First-principles data

1. rhombohedral Cs<sub>3</sub>GdHg<sub>3</sub>O<sub>6</sub> in R-3m: PBE net magnetic moment 0.54 μB/atom
2. monoclinic KLiB<sub>2</sub>O<sub>4</sub> in P2<sub>1</sub>: HSE06 net magnetic moment 0.00 μB/atom
3. tetragonal Cu<sub>3</sub>Cl<sub>4</sub> in I-42m: r2SCAN+rVV10 density 3.89 g/cm³, energy above competing phases -38 meV/atom, cohesive energy 3.25 eV/atom, states at Fermi level 0.79 per eV per atom
4. CuCo2O4 in Imma: r2SCAN+rVV10 (remark: the magnetic order is undecided) largest atomic moment 2.34 μB, magnetisation 0.00 T
5. Th3P4-type U3As4 in I-43d: r2SCAN energy given off in reacting with ice 1.55 eV per molecule
6. hexagonal YHf<sub>3</sub>N<sub>4</sub> in P6<sub>3</sub>/mmc: r2SCAN formation energy -1.93 eV/atom
7. hexagonal TaPt<sub>3</sub> in P6<sub>3</sub>/mmc: PBE density 19.97 g/cm³, energy above competing phases 23 meV/atom, cohesive energy 6.88 eV/atom, states at Fermi level 0.49 per eV per atom
8. tetragonal LiSrN in P4<sub>2</sub>/mmc: DD-r2SCANH with spin-orbit coupling excess of the least direct gap over the band gap by DD-r2SCANH 0.61 eV